Formula  Case  Functional  Remark  Arrhenius activation energy E_a,des for desorption of the intact molecule, T = 250 °C [eV]  log10 of the prefactor of molecular desorption in s⁻¹ at 250 °C  log10 of the first-order rate constant for molecular desorption in s⁻¹ at 150 °C  log10 of the first-order rate constant for molecular desorption in s⁻¹ at 250 °C  log10 of the first-order rate constant for molecular desorption in s⁻¹ at 350 °C  log10 of the first-order rate constant for molecular desorption in s⁻¹ at 450 °C
TiN(111) terminated by a full O overlayer where the next N plane would sit, with one H per three O  (benzene)(1,3-cyclohexadiene)ruthenium adsorbed, A = 0.93 nm² per cell  transition-state theory on r2SCAN+rVV10  not checked against measurements  0.84  17.5  7.5  9.4  10.7  11.6